DFT results

crystal  symmetry  theory  result
Ba2 La2 Ni1 O12 W2  No. 166  r2SCAN+U  Ni 3d orbital occupancy per atom 8.2; band center ε_3d − E_VBM of occupied Ni states -2.35 eV; W 5d orbital occupancy per atom 3.0; band center ε_5d − E_VBM of occupied W states -4.69 eV; O 2p orbital occupancy per atom 5.0; band center ε_2p − E_VBM of occupied O states -2.70 eV
B1 O5 Si1 Y1  No. 144  r²SCAN  O 2p orbital occupancy per atom 5.0; band center ε_2p − E_VBM of occupied O states -3.10 eV
Cu2 Si2 Sm1  No. 139  r²SCAN  Sm 5d orbital occupancy per atom 2.4; occupied Sm 5d band centre relative to EF -2.89 eV; Cu 3d orbital occupancy per atom 9.7; occupied Cu 3d band centre relative to EF -3.80 eV; Si 3p orbital occupancy per atom 3.2; occupied Si 3p band centre relative to EF -3.53 eV
Ge4 Rh4 Sr3  No. 71  r²SCAN  Rh 4d orbital occupancy per atom 8.6; occupied Rh 4d band centre relative to EF -2.40 eV; Ge 4s orbital occupancy per atom 1.5; occupied Ge 4s band centre relative to EF -8.89 eV; Ge 4p orbital occupancy per atom 3.0; occupied Ge 4p band centre relative to EF -2.97 eV
CsCoHfS3  P21/m  r²SCAN  Cs 5p orbital occupancy per atom 6.0; band center ε_5p − E_VBM of occupied Cs states -9.40 eV; Co 3d orbital occupancy per atom 7.7; band center ε_3d − E_VBM of occupied Co states -2.19 eV; Hf 5d orbital occupancy per atom 2.7; S 3p orbital occupancy per atom 4.8
Ge3 Pt4 Sr2 Y1  No. 115  r²SCAN  Y 4d orbital occupancy per atom 2.1; occupied Y 4d band centre relative to EF -2.93 eV; Pt 5d orbital occupancy per atom 9.1; occupied Pt 5d band centre relative to EF -3.61 eV; Ge 4s orbital occupancy per atom 1.5; occupied Ge 4s band centre relative to EF -9.12 eV
Ca2CoNi3As4  P-4m2  r²SCAN  Co 3d orbital occupancy per atom 7.9; occupied Co 3d band centre relative to EF -2.11 eV; Ni 3d orbital occupancy per atom 8.9; occupied Ni 3d band centre relative to EF -2.17 eV; As 4s orbital occupancy per atom 1.7; occupied As 4s band centre relative to EF -11.75 eV
Br4 I2 K2 Pa1  No. 12  r2SCAN+rVV10  K 3p orbital occupancy per atom 6.0; band center ε_3p − E_VBM of occupied K states -14.37 eV; Pa 6d orbital occupancy per atom 2.3; Pa 5f orbital occupancy per atom 1.8; band center ε_5f − E_VBM of occupied Pa states -1.19 eV; I 5p orbital occupancy per atom 5.3
Ga4 Ni1 Rh3 Sr2  No. 115  r²SCAN  Ni 3d orbital occupancy per atom 8.9; occupied Ni 3d band centre relative to EF -1.74 eV; Rh 4d orbital occupancy per atom 8.5; occupied Rh 4d band centre relative to EF -2.40 eV; Ga 4s orbital occupancy per atom 1.3; occupied Ga 4s band centre relative to EF -6.72 eV
Al1 Mg3 Pd3  No. 166  r²SCAN  Pd 4d orbital occupancy per atom 9.6; occupied Pd 4d band centre relative to EF -3.68 eV; Al 3p orbital occupancy per atom 2.7; occupied Al 3p band centre relative to EF -3.16 eV
Cr1 O24 P6 W3  No. 1  r2SCAN+U  O 2p orbital occupancy per atom 5.0; band center ε_2p − E_VBM of occupied O states -4.78 eV
As2 Fr1 Nb1 O8  No. 12  r²SCAN  O 2p orbital occupancy per atom 4.9; band center ε_2p − E_VBM of occupied O states -2.23 eV
Rh1 Sc1 Zn11  No. 12  r²SCAN  Sc 3d orbital occupancy per atom 2.2; occupied Sc 3d band centre relative to EF -1.61 eV; Rh 4d orbital occupancy per atom 8.8; occupied Rh 4d band centre relative to EF -2.62 eV; Zn 3d orbital occupancy per atom 10; occupied Zn 3d band centre relative to EF -7.68 eV
Bi2 Mg1 O6 Ti1  No. 14  r²SCAN  O 2p orbital occupancy per atom 5.1; band center ε_2p − E_VBM of occupied O states -2.84 eV
B2 Hf2 Ru5 Si1  No. 127  r²SCAN  Hf 5d orbital occupancy per atom 2.8; occupied Hf 5d band centre relative to EF -2.89 eV; Ru 4d orbital occupancy per atom 7.3; occupied Ru 4d band centre relative to EF -2.73 eV; Si 3p orbital occupancy per atom 2.7; occupied Si 3p band centre relative to EF -4.03 eV
Co8Rh2Pt  C2/m  r²SCAN  Co 3d orbital occupancy per atom 7.7; occupied Co 3d band centre relative to EF -2.92 eV; Rh 4d orbital occupancy per atom 8.4; occupied Rh 4d band centre relative to EF -3.16 eV; Pt 5d orbital occupancy per atom 9.1; occupied Pt 5d band centre relative to EF -4.22 eV
Br15 Co1 Pa6  No. 229  r2SCAN+U+rVV10  Co 3d orbital occupancy per atom 7.7; band center ε_3d − E_VBM of occupied Co states -2.62 eV; Pa 6d orbital occupancy per atom 2.4; Pa 5f orbital occupancy per atom 1.7; band center ε_5f − E_VBM of occupied Pa states -1.11 eV; Br 4p orbital occupancy per atom 5.2
epsilon-VO(PO4)  No. 9  r²SCAN  V 3d orbital occupancy per atom 2.9; band center ε_3d − E_VBM of occupied V states -3.72 eV; P 3p orbital occupancy per atom 1.0; band center ε_3p − E_VBM of occupied P states -5.22 eV; O 2p orbital occupancy per atom 4.8; band center ε_2p − E_VBM of occupied O states -2.86 eV
C8H15F3N4O4  P21  r2SCAN+rVV10  N 2p orbital occupancy per atom 4.0; band center ε_2p − E_VBM of occupied N states -5.36 eV; F 2p orbital occupancy per atom 5.1; band center ε_2p − E_VBM of occupied F states -5.47 eV
C10H21ClCuN3Si  No. 2  r2SCAN+rVV10  Si 3p orbital occupancy per atom 1.4; band center ε_3p − E_VBM of occupied Si states -4.00 eV; C 2p orbital occupancy per atom 3.0; band center ε_2p − E_VBM of occupied C states -5.45 eV; Cl 3p orbital occupancy per atom 5.6; band center ε_3p − E_VBM of occupied Cl states -2.87 eV
Fe3Pd12Pt  P4/mmm  r²SCAN  Fe 3d orbital occupancy per atom 6.3; occupied Fe 3d band centre relative to EF -4.04 eV; Pd 4d orbital occupancy per atom 9.3; occupied Pd 4d band centre relative to EF -2.89 eV; Pt 5d orbital occupancy per atom 9.0; occupied Pt 5d band centre relative to EF -2.69 eV
CrRh3  P63/mmc  r²SCAN  Cr 3d orbital occupancy per atom 4.9; occupied Cr 3d band centre relative to EF -2.37 eV; Rh 4d orbital occupancy per atom 8.2; occupied Rh 4d band centre relative to EF -3.18 eV
Ga3 N1 O3  No. 6  r²SCAN  N 2p orbital occupancy per atom 4.4; band center ε_2p − E_VBM of occupied N states -2.02 eV
Ag2 Au1 Ba6 Ir1  No. 14  r²SCAN  Au 5d orbital occupancy per atom 9.9; occupied Au 5d band centre relative to EF -4.75 eV